r2SCAN+rVV10 gives SiH3Me adsorbed on bare Cu(111) (adsorbed as the whole molecule, 1.14 per square nanometre) a shortest bond from adsorbate Si to surface Cu of 2.36 Å, a shortest bond from adsorbate H to surface Cu of 1.60 Å, a largest change in Si-H bond length on adsorption of 0.219 Å, a largest change in Si-C bond length on adsorption of 0.007 Å and a largest change in C-H bond length on adsorption of 0.002 Å.